## MgLi2SiS2Se2 [Pm], Pm order with 50% unlike pairs
DFT-LDA results
remark: doubtful: it includes the strain energy of another functional's geometry
relative energy E_rel (reference: C2 ordering): 5.736 meV/atom